DFT results

FeAs2 (Pnnm), (010) surface, 9.0 Å film | PBEsol (remark: doubtful) | work function: 5.0 eV